Computed values

| Compound | Case | Functional | Remark | Effective phonon energy ħΩ in charge state +1, along the +1/0 configuration coordinate [meV] | Huang–Rhys factor in charge state 0, starting from the geometry of charge state +1 | Effective phonon energy ħΩ in charge state 0, along the +1/0 configuration coordinate [meV] |
|---|---|---|---|---|---|---|
| m-zirconia | Ag replacing Zr, net spin 0 μB at charge +1 and 1 μB at charge 0 | HISS | the same atoms are lower as another defect; the spin is unsure; one charge is never the lowest (negative U); one vibration describes it poorly; such values missed their lab check | 95 | 37 | 32 |